1. Cs₃IrO₄ in No. 139, N-for-O substitution (NO), 1 out of 16: r2SCAN meta-GGA energy of substitution 3.19 eV